First-principles data

r2SCAN meta-GGA predicts that La6Co2In in C2/m has a Drude plasma energy ħΩ_p of 2.68 eV, a Fermi velocity v_F (rms) of 3.46 ×10⁵ m/s, a product of electrical resistivity ρ and carrier mean free path λ of 25.4 ×10⁻¹⁶ Ω m², a lowest free-carrier plasma energy of 2.36 eV, a largest principal plasma frequency of 2.99 eV and a resistivity × MFP along the best axis of 22.3 ×10⁻¹⁶ Ω m².
r2SCAN+rVV10 gives La4GeSbS2 in P2/m a S 3p PDOS at E_F (states/eV/S atom) of 0.045.
r2SCAN+U+rVV10 gives C2H12Fe2N2O10P2 in P21/c a b-axis hole mass m_h,b of 4.5 m₀, an effective mass of holes at 20° to the bc-plane normal of 12 m₀ and a m_h* (20° from c) of 27 m₀.
r2SCAN meta-GGA gives Cu2FeGeS4 in I-4 an elastic tensor component C16 of 0.8 GPa.
r2SCAN+rVV10 predicts that Eu2TeI2 in R-3m has a ⟨V_Bader⟩(Eu) of 22.1 Å3, a ⟨V_Bader⟩(Te) of 47.8 Å3 and a ⟨V_Bader⟩(I) of 53.0 Å3.
r2SCAN meta-GGA predicts that ordered Hf0.75Zr0.25O2 in P1 has a bulk modulus B_0 of 218 GPa.
r2SCAN meta-GGA predicts that LaMgAuZn2 in Imm2 has a lightness (L*) of 84, a color coordinate a* of -4, a b* (CIELAB color) of 11 and a CIELAB chroma C* of 11.
r2SCAN+rVV10 gives CsAt2 in I4/mmm an energy spacing of the two uppermost valence bands of 0.04 eV.
r2SCAN meta-GGA gives YCu4As2 in P42/mnm a density of states at the Fermi energy of 0.27 per eV per atom.
r2SCAN meta-GGA gives YFe2GaC in Cmcm an Y 4d orbital occupancy per atom of 2.1, a Fe 3d orbital occupancy per atom of 6.7, an occupied Fe 3d band centre relative to E_F of -2.51 eV, a Ga 4s orbital occupancy per atom of 1.3, an occupied Ga 4s band centre relative to E_F of -7.09 eV and a Ga 4p orbital occupancy per atom of 2.5.
r2SCAN meta-GGA predicts that SrRh6SiP3 in P-6m2 has an elastic tensor component C11 of 331 GPa, an elastic tensor component C12 of 122 GPa, an elastic tensor component C13 of 161 GPa, an elastic tensor component C33 of 290 GPa and an elastic tensor component C44 of 49.8 GPa.
r2SCAN meta-GGA predicts that V3AsO9 in Cc has a calculated minimum direct band gap of 2.47 eV.